Calculated properties

HSE06 on r²SCAN geometries predicts that a Ga atom (neighbours O at 1.91, 1.92, 2.01 and 2.03 Å; H at 1.61 Å; nearest metal Ga at 2.93 Å; 1.61 Å from the defect) at an O vacancy holding two H (charge +2; as one H on metal and a hydroxyl; the missing O was bonded to 3 Ga; nearest metals Ga at 1.6 Å, Ga at 2.1 Å, Ga at 2.7 Å, Ga at 2.9 Å and In at 3.4 Å) in amorphous InGaZnO4 (cooled at 3 K/ps) (remark: such values missed their lab check; a learned potential made the glass; includes a lasting rearrangement of the glass) has a ⁷¹Ga quadrupole coupling C_Q (eQV_zz/h) of -25.0 MHz and an EFG asymmetry parameter η of 0.51. r2SCAN meta-GGA predicts that B on Si's site next to S on O's site in alpha-quartz SiO2 (P3221) (charge 0, C1 symmetry, local vibrational mode: the 3rd highest of 4, in a phonon gap) has a KE(O)/KE(mode) for O at 1.38 Å from defect B (higher ratio of 2 such atoms) of 0.23, a KE(defect B)/KE(mode) of 0.18, a fraction of the mode's kinetic energy on a nearby Si atom (larger contribution of 2 such atoms) of 0.18, a fractional contribution of a nearby silicon atom to the kinetic energy of the mode (lesser of 2 such contributions) of 0.16 and a KE(O)/KE(mode) for O at 1.38 Å from defect B (lower ratio of 2 such atoms) of 0.16.